First-principles data

Calculations on the (1 0 0) facet of monoclinic K2SnBr4 (C2/m) (thickness t = 6.2 Å) with HSE yield an E_vac − E_CBM of 2.03 eV. With PET-OMat-S (machine-learned potential), we obtain for trigonal PdNi3GeSi (P3m1) a bulk elastic modulus of 170 GPa. Calculations on orthorhombic SrPF (Cmcm) with GGA-PBEsol (remark: doubtful: it relaxed to a cell whose proportions differ from the given one's by over 8%) yield a mean atomic volume of 18.6 Å³/atom. With r²SCAN+rVV10, we obtain for the (11-20) facet of rhombohedral ordered In0.5Al0.5Sb (R3m) (thickness t = 11.2 Å) (remark: doubtful: it includes the strain energy of another functional's geometry) a surface energy γ of 0.62 J m-2. Calculations on neutral interstitial Zn (Zn_i) in rhombohedral Hg2Zn3S3Se2 (R3m) (40-atom supercell, referenced to the pure elements) with HSE (remark: doubtful: it includes the strain energy of another functional's geometry) yield a defect formation energy of 2.52 eV. With r²SCAN, we obtain for Se replacing F (SeF) in rhombohedral K2TlGaF6 (R-3) (1 in every 18 substituted) a total spin magnetic moment of the cell of 1 μB and a maximum spin magnetic moment on a single atom of 0.496 μB. With GGA-PBEsol, we obtain for a neutral vacancy on the Ga sublattice (VGa) in hexagonal Ti2Pd2InGa (P-6m2) (supercell of 36 atoms) a DOS near E_F (about ±0.4 eV) of 0.735 states/eV per atom. Calculations on the (001) surface of Pt4NiCu4 (I4/mmm) (7.3 Å film) with GGA-PBEsol yield a mean distance to the closest neighbouring atom of 2.552 Å, a film thickness t from the outermost nuclear positions of 5.423 Å and a shortest interatomic distance of 2.524 Å. Calculations on Bi replacing Ge (BiGe) in trigonal Mg3CuAl3Ge2 (P31m) (1 in every 6 substituted) with optB86b-vdW (remark: doubtful: it includes the strain energy of another functional's geometry) yield an energy of substitution of 0.96 eV. With MACE-MPA-0 (machine-learned potential), we obtain for neutral interstitial Ga (Ga_i) in hexagonal Zr2GaN (P6_3/mmc) (32-atom supercell, referenced to the pure elements) a defect formation energy of -0.29 eV. With GGA-PBEsol, we obtain for the (11-20) facet of hexagonal NbAuAl (P6_3/mmc) (thickness t = 8.8 Å) a work function Φ of 4.70 eV. Calculations on neutral interstitial Si (Si_i) in monoclinic Ca2Al3Si4 (P2_1) (supercell of 36 atoms) with HSE yield a DOS near E_F (about ±0.4 eV) of 0.317 states/eV per atom.